DFT results

Compound  Space group  Functional  Result
RuIrCu3Al5  Cm  r²SCAN  ΔHf -0.47 eV per atom
CuZrF6 (copper(II) hexafluorozirconate)  I4/m  optB88-vdW  maximum site-projected spin moment 0.750 μ_B